Simulation summary

At the DFT (r2SCAN) level, the neutral U vacancy in UFe3B2 (P6/mmm) (pure-element reservoirs, 36-atom supercell) (remark: doubtful: it includes the strain energy of another functional's geometry) shows a formation energy E<sub>f</sub> of 3.33 eV.
At the DFT (r2SCAN) level, nickel incorporated on the zinc sublattice (Ni<sub>Zn</sub>) in LaPt<sub>2</sub>Zn<sub>2</sub> (I4/mmm) (1/10 substitution) shows an electronic DOS in a window of about ±0.4 eV centered on the Fermi energy of 0.465 states/eV per atom.